Calculated properties

r2SCAN+rVV10 run on Cu2GaAlS4(102) surface (I-4, No. 82) finished: surface energy = 0.82 J m⁻²
HSE06 run on Ba2Bi2O5 (P21/c) finished: calculated energy band gap = 2.93 eV